## CsPbBr2Cl (P4/mmm)
GGA-PBE results
remark: doubtful: the cell and its end members may not have kept one structure
ΔE_mix vs. Pm3̄m CsPbBr₃ and Pm3̄m CsPbCl₃: 1.196 meV atom⁻¹